First-principles data

According to BEEF-vdW on rev-vdW-DF2 geometries, an ordered monolayer of the thiol C6H6S (R-SH → RS* + H*, R = phenyl, H* on a surface anion) on bare β-Ga2O3(010) (1.46 molecules per nm², 1 per cell) (remark: this kind of calculation missed its lab check; such changes were mostly too negative) has a work function change upon coating (vacuum level shift, no band bending) of -1.09 eV. At the BEEF-vdW on rev-vdW-DF2 geometries level, an ordered monolayer of the phosphonic acid C12H11O3P (R-PO(OH)2 → RPO3H* + ½ H2, R = biphenyl-4-yl) on bare Pt(111) (4.28 molecules per nm², 2 per cell) (remark: this kind of calculation missed its lab check; such changes were mostly too negative) shows a work-function modification Δϕ due to the coating of -1.92 eV. At the BEEF-vdW on rev-vdW-DF2 geometries level, an ordered monolayer of the alcohol C18H38O (R-OH → RO* + ½ H2, R = octadecyl) on bare (110)-oriented tantalum surface (1-molecule cell, 4.35 molecules/nm²) (remark: this kind of calculation missed its lab check; such changes were mostly too negative) shows a work-function modification Δϕ due to the coating of -2.34 eV. At the rev-vdW-DF2 level, an ordered monolayer of C6H6O (R-OH → RO* + H*, R = phenyl, H* on a surface anion) on adsorbate-free wurtzite-structure ZnO(10$\bar{1}$0) (1-molecule cell, 2.98 molecules/nm²) (remark: this kind of calculation missed its lab check; such changes were mostly too negative) shows a work function change upon coating (vacuum level shift, no band bending) of -0.64 eV. According to r2SCAN+rVV10 on rev-vdW-DF2 geometries, an ordered monolayer of the carboxylic acid C5H10O2 (R-COOH → RCOO* + ½ H2, R = butyl) on bare (111)-oriented aluminum surface (2-molecule cell, 4.15 molecules/nm²) (remark: this kind of calculation missed its lab check; such changes were mostly too negative; a thicker slab binds a little more weakly) has a work-function modification Δϕ due to the coating of -1.77 eV. According to BEEF-vdW on rev-vdW-DF2 geometries, an ordered monolayer of C6H6O (R-OH → RO* + ½ H2, R = phenyl) on bare (111)-oriented iridium surface (2-molecule cell, 3.93 molecules/nm²) (remark: this kind of calculation missed its lab check; such changes were mostly too negative; a ring has leant over, and binds through its carbons) has a work-function modification Δϕ due to the coating of -1.09 eV. According to optB88-vdW on rev-vdW-DF2 geometries, an ordered monolayer of the phosphonic acid C6H6F9O3P (R-PO(OH)2 → RPO3H* + H*, R = 1H,1H,2H,2H-perfluorohexyl, H* on a surface anion) on adsorbate-free GaN(10$\bar{1}$0) (1-molecule cell, 3.04 molecules/nm²) (remark: this kind of calculation missed its lab check; such changes were mostly too negative; protons moved, so the layer isn't quite the equation's product) has a work function change upon coating (vacuum level shift, no band bending) of 2.33 eV. According to r2SCAN+rVV10 on rev-vdW-DF2 geometries, an ordered monolayer of the sulfonic acid C4H10O3S (R-SO3H → RSO3* + H*, R = butyl, H* on a surface anion) on adsorbate-free RuO$_{2}$(110) (2-molecule cell, 3.4 molecules/nm²) (remark: this kind of calculation missed its lab check; r2SCAN+rVV10's magnetism here may be an artefact; such changes were mostly too negative; without spin, though the layer may be magnetic) has a work-function modification Δϕ due to the coating of 0.17 eV. At the optB88-vdW on rev-vdW-DF2 geometries level, an ordered monolayer of the thiol C4H10S (R-SH → RS* + H*, R = butyl, H* on a surface anion) on adsorbate-free AlN(10$\bar{1}$0) (2-molecule cell, 4.32 molecules/nm²) (remark: this kind of calculation missed its lab check; such changes were mostly too negative) shows a work function change upon coating (vacuum level shift, no band bending) of -0.35 eV. At the rev-vdW-DF2 level, an ordered monolayer of the sulfonic acid C6H6O3S (R-SO3H → RSO3* + H*, R = phenyl, H* on a surface anion) on bare rutile TiO2(110) (3.49 molecules per nm², 2 per cell) (remark: this kind of calculation missed its lab check; sensitive to the slab's thickness; such changes were mostly too negative) shows a work function change upon coating (vacuum level shift, no band bending) of -1.33 eV. According to BEEF-vdW on rev-vdW-DF2 geometries, an ordered monolayer of the carboxylic acid C8H8O2 (R-COOH → RCOO* + ½ H2, R = benzyl) on bare Rh(111) (4.6 molecules per nm², 2 per cell) (remark: this kind of calculation missed its lab check; such changes were mostly too negative) has a work-function modification Δϕ due to the coating of -1.29 eV. At the optB88-vdW on rev-vdW-DF2 geometries level, an ordered monolayer of the phosphonic acid C6H7O3P (R-PO(OH)2 → RPO3H* + ½ H2, R = phenyl) on adsorbate-free ZrN(100) (1-molecule cell, 3.18 molecules/nm²) (remark: this kind of calculation missed its lab check; such changes were mostly too negative; noisy by about 0.05 eV) shows a work-function modification Δϕ due to the coating of 0.05 eV. At the r2SCAN+rVV10 on rev-vdW-DF2 geometries level, an ordered monolayer of the sulfonic acid C8H18O3S (R-SO3H → RSO3* + ½ H2, R = octyl) on bare (111)-oriented gold surface (2-molecule cell, 3.92 molecules/nm²) (remark: this kind of calculation missed its lab check; such changes were mostly too negative; without the herringbone reconstruction) shows a work-function modification Δϕ due to the coating of -0.06 eV. According to r2SCAN+rVV10 on rev-vdW-DF2 geometries, an ordered monolayer of the carboxylic acid C12H25NO2 (R-COOH → RCOO* + H*, R = 11-aminoundecyl, H* on a surface anion) on bare ($\bar{1}$11) surface of the monoclinic polymorph of HfO$_{2}$ (2-molecule cell, 4.58 molecules/nm²) (remark: this kind of calculation missed its lab check; such changes were mostly too negative) has a work function change upon coating (vacuum level shift, no band bending) of -2.22 eV. At the BEEF-vdW on rev-vdW-DF2 geometries level, an ordered monolayer of the silanetriol C8H20O3Si (O-H* + R-Si(OH)3 → O-Si(OH)2R* + H2O, R = octyl) on Si(111), with one OH on each top Si atom (2-molecule cell, 3.13 molecules/nm²) (remark: this kind of calculation missed its lab check; such changes were mostly too negative; the silanes aren't cross-linked) shows a work function change upon coating (vacuum level shift, no band bending) of 0.25 eV. At the optB88-vdW on rev-vdW-DF2 geometries level, an ordered monolayer of the phosphonic acid C8H19O3P (R-PO(OH)2 → RPO3H* + ½ H2, R = octyl) on bare Ni(111) (3.21 molecules per nm², 1 per cell) (remark: this kind of calculation missed its lab check; such changes were mostly too negative; noisy by about 0.05 eV) shows a work-function modification Δϕ due to the coating of -1.24 eV. According to r2SCAN+rVV10 on rev-vdW-DF2 geometries, an ordered monolayer of the aminosilane C10H12F5NSi (O-H* + R-SiMe2(NMe2) → O-SiMe2R* + HNMe2, R = pentafluorophenyl) on OH/NH-terminated β-Si$_{3}$N$_{4}$(0001) (6.0 and 6.0 nm⁻², respectively) (1-molecule cell, 2 molecules/nm²) (remark: this kind of calculation missed its lab check; such changes were mostly too negative) has a work function change upon coating (vacuum level shift, no band bending) of -0.53 eV. At the r2SCAN+rVV10 on rev-vdW-DF2 geometries level, an ordered monolayer of the carboxylic acid C7H6O2 (R-COOH → RCOO* + ½ H2, R = phenyl) on bare (111)-oriented palladium surface (2-molecule cell, 4.36 molecules/nm²) (remark: this kind of calculation missed its lab check; r2SCAN+rVV10's magnetism here may be an artefact; such changes were mostly too negative) shows a work-function modification Δϕ due to the coating of -1.50 eV. According to BEEF-vdW on rev-vdW-DF2 geometries, an ordered monolayer of the phosphonic acid C11H26NO3P (R-PO(OH)2 → RPO3H* + ½ H2, R = 11-aminoundecyl) on bare (111)-oriented silver surface (1-molecule cell, 4.63 molecules/nm²) (remark: this kind of calculation missed its lab check; such changes were mostly too negative) has a work-function modification Δϕ due to the coating of -1.40 eV. According to rev-vdW-DF2, an ordered monolayer of the thiol C12H26S (R-SH → RS* + ½ H2, R = dodecyl) on bare (0001)-oriented rhenium surface (1-molecule cell, 5.08 molecules/nm²) (remark: this kind of calculation missed its lab check; such changes were mostly too negative) has a work-function modification Δϕ due to the coating of -1.79 eV. According to BEEF-vdW on rev-vdW-DF2 geometries, an ordered monolayer of the alkyne C12H5F17 (R-C≡CH → RCC* + ½ H2, R = 1H,1H,2H,2H-perfluorodecyl) on bare Ru(0001) (3.17 molecules per nm², 2 per cell) (remark: this kind of calculation missed its lab check; such changes were mostly too negative) has a work-function modification Δϕ due to the coating of 0.48 eV. At the rev-vdW-DF2 level, an ordered monolayer of the phosphonic acid C7H9O3P (R-PO(OH)2 → RPO3H* + H*, R = benzyl, H* on a surface anion) on bare rutile SnO2(110) (4.66 molecules per nm², 2 per cell) (remark: this kind of calculation missed its lab check; sensitive to the slab's thickness; such changes were mostly too negative; not every molecule is bonded to the surface; a proton has passed between the heads, so the equation gives their average form; may be far off, as the layer closes the slab's gap) shows a work function change upon coating (vacuum level shift, no band bending) of -1.28 eV. According to rev-vdW-DF2, an ordered monolayer of the alcohol C4H10O (R-OH → RO* + ½ H2, R = butyl) on bare (100)-oriented copper surface (2-molecule cell, 5.26 molecules/nm²) (remark: this kind of calculation missed its lab check; such changes were mostly too negative) has a work-function modification Δϕ due to the coating of -1.30 eV. According to optB88-vdW on rev-vdW-DF2 geometries, an ordered monolayer of the alcohol C8H18O (R-OH → RO* + ½ H2, R = octyl) on bare TiN(100) (4.48 molecules per nm², 2 per cell) (remark: this kind of calculation missed its lab check; such changes were mostly too negative; noisy by about 0.05 eV) has a work-function modification Δϕ due to the coating of 0.33 eV.